Computed values

We ran LAK on r2SCAN geometries on an O atom (bonded to 2 In and 1 Ga; 2.93 Å from the defect) at an O vacancy holding one H (charge -1; as H on metal; the missing O was bonded to 2 Ga and 1 Zn; nearest metals Ga at 1.4 Å, Ga at 1.4 Å, Zn at 1.9 Å, Ga at 3.8 Å and In at 3.8 Å) in amorphous InGaZnO4 of low density (5.24 g/cm³) (remark: such values missed their lab check; a learned potential made the glass; metals trap two of the electrons, and in HSE06 such forms are almost never as stable as charge +1) and found that its quadrupole coupling C_Q of ¹⁷O is 4.45 MHz.